## AlAsTe in Pca2<sub>1</sub>, at 600 K
DFT (r2SCAN) results
lattice thermal conductivity κ<sub>L</sub>: 2.6 W/m-K
phonon thermal conductivity of the isotopically pure crystal: 2.6 W/m-K
κ<sub>lat</sub> (grain size 100 nm): 2.1 W/m-K
thermal diffusivity of the lattice: 1.5 mm²/s
C<sub>V</sub>: 1.76 MJ/(m³ K)
heat-capacity-weighted anharmonic phonon linewidth as a percentage of frequency: 3.2